DFT results

- monoclinic hafnium(IV) oxide, complex formed by a zirconium-for-hafnium substitution and a magnesium-for-hafnium substitution (Zr(Hf)–Mg(Hf)), charge -1, spin 1/2, about C1 symmetry, nucleus: Hf with 7 O at 2.03 to 2.21 Å, 2.16 Å from the atom with the most spin: HSE06 (remark: this charge is never the stable one; the isotropic part lacks core polarization) principal ¹⁷⁷Hf hyperfine value (smallest in size) -18.2 MHz, principal ¹⁷⁷Hf hyperfine value (middle in size) -19.0 MHz, principal ¹⁷⁷Hf hyperfine value (largest in size) -21.2 MHz